First-principles data

According to r2SCAN meta-GGA, magnesium platinum antimonide (MgPt6Sb) (space group P4/mmm, No. 123) has an elastic constant C11 of 328 GPa, an elastic constant C12 of 147 GPa, an elastic constant C13 of 171 GPa, an elastic constant C33 of 291 GPa, an elastic constant C44 of 82.1 GPa and an elastic constant C66 of 51.5 GPa.
According to r2SCAN meta-GGA, potassium protactinium fluoride (K3PaF7) (space group Cm, No. 8) has a ΔE_hull of 8 meV per atom, a cohesive energy of 4.95 eV/atom, a ρ_calc of 3.75 g/cm³ and a ΔEf with SOC of -3.577 eV/atom.
According to r2SCAN+rVV10, Tb(NO3)3 (space group P21/c, No. 14) has a bulk modulus K of 28 GPa.
According to r2SCAN+rVV10, yttrium nickel telluride (Y2NiTe) (space group R3m, No. 160) has a ⟨q_Bader⟩(Y) of 1.62 e, a ⟨q_Bader⟩(Ni) of -1.88 e and a ⟨q_Bader⟩(Te) of -1.36 e.
At the r2SCAN meta-GGA level, the Mg-Ir-Cu-In compound MgIrCuIn (space group F-43m, No. 216) shows a N(EF) with SOC of 0.39 per eV per atom.
At the r2SCAN meta-GGA level, Sc6MgZn5 (space group Immm) shows an elastic constant C44 of 66.7 GPa, an elastic constant C55 of 27.0 GPa and an elastic constant C66 of 70.9 GPa.
According to r2SCAN meta-GGA, yttrium platinum zinc silicide (Y3PtZn3Si2) (space group P-62m, No. 189) has a bandgap calculated with spin–orbit coupling (SOC) of 0.00 eV.
According to r2SCAN meta-GGA, Rb2TlZrOF5 (space group I4mm, No. 107) has a number of electrons in occupied 4d states per Zr atom of 1.7, an occupied Zr 4d band center relative to the valence band maximum of -3.87 eV, a number of electrons in occupied 2p states per O atom of 4.9, an occupied O 2p band center relative to the valence band maximum of -1.33 eV, a number of electrons in occupied 2p states per F atom of 5.6 and an occupied F 2p band center relative to the valence band maximum of -4.00 eV.